Computed values

Formula & Case & Theory & Remark & Energy relative to the polar orthorhombic Pca2_1 film [meV per formula unit] \\
\hline
nonpolar orthorhombic Pbcn polymorph of HfO$_2$ at an Mg cation fraction of 3.12% and a compensating O-vacancy site fraction of 1.56% & ε$_{xx}$ = ε$_{yy}$ = +3% referred to the polar phase's (111) plane, this phase's own lowest-energy orientation, one SQS realization, Hf$_{31}$MgO$_{63}$ & HSE06 on r²SCAN+rVV10 geometries & not checked against measurements & -13.9 \\